1. Mg3Sc (space group No. 194): SCAN+rVV10 calculated band-gap energy 0.00 eV